Calculated properties

crystal; space group; method; result
GaScSi; #63; DFT-r2SCAN; "Drude plasma frequency 5.42 eV; root-mean-square Fermi velocity 6.20 ×10⁵ m/s; product of electrical resistivity ρ and carrier mean free path λ 11.7 ×10⁻¹⁶ Ω m²; minimum plasma energy ħω_p 3.92 eV; largest principal plasma frequency 7.35 eV; resistivity scaling figure of merit ρλ for the best axis 6.77 ×10⁻¹⁶ Ω m²"
MnRhTe4; #10; r2SCAN+rVV10; elastic constant C46 -9.2 GPa
ordered Ba0.5Ca0.5Se; #194; r2SCAN+rVV10; conduction-band effective mass 0.55 m_e
Ba3SrMg2Si4O14; Cm; DFT-r2SCAN; "effective mass of holes in the c direction 3.2 m_e; m_h* along a 19 m_e; b-axis hole mass m_h,b 27 m_e"
Ba2Cr2F11Rb; #139; r2SCAN+U shifted to the HSE06 gap; "absorption threshold for vertical transitions at α = 1 μm⁻¹ 6.88 eV; calculated offset of the absorption onset above the band gap 0.99 eV; absorption threshold for vertical transitions at α = 10 μm⁻¹ 6.91 eV; direct contribution to the absorption coefficient at 589 nm 0.00 per μm; maximum theoretical PV efficiency for a 0.5-micrometer-thick absorber (direct absorption only) 0.0 %"
CsTaB2O6; Pmn21; DFT-r2SCAN; "occupation n_5p per Cs atom 6.0; band center ε_5p − E_VBM of occupied Cs states -6.13 eV; occupation n_5d per Ta atom 2.4; band center ε_5d − E_VBM of occupied Ta states -3.66 eV; occupation n_2p per B atom 1.1; band center ε_2p − E_VBM of occupied B states -4.66 eV"
BiPt2Te3; #164; r2SCAN+rVV10; "G 31.3 GPa; modulus of elasticity 80.4 GPa; lateral contraction ratio ν 0.28; density ρ 10.7 g/cm³; bulk modulus B 57.8 GPa; elastic anisotropy (universal index) 0.97"
CoNNi2Pt; #123; r2SCAN + spin-orbit coupling; "magnetocrystalline anisotropy constant 2.32 MJ/m³; anisotropy energy E_ani 0.26 meV per magnetic atom; μ₀H_K 8.4 T; hardness parameter κ 2.47; upper bound on (BH)_max 95 kJ/m³; spin magnetization 0.69 T"